Computed values

Task: estimate the r2SCAN meta-GGA result for ordered In0.5Ga0.5Se (I222) (remark: doubtful: the gap is so narrow that the bands may be inverted).
Answer: electron effective mass 0.42 m_e

Q: What does GGA-PBEsol give for ordered In0.5GaAl0.5O3 (R3)?
A: The electron effective mass is 0.23 m_e.

Q: What does GFN1-xTB (tight binding) give for SnSi6C7 (R3m) (+2% biaxial strain in the (0001) plane, other dimensions held)?
A: The electron effective mass is 0.71 m_e.

In the lab, BaTiO3 (P4mm) shows an electron mass of 6.5 m_e (n-type).
Task: estimate the GGA-PBE result for barium titanium oxide (BaTiO3) (I4/m) (+1% biaxial strain in the (001) plane) (remark: doubtful).
Answer: electron effective mass 4.01 m_e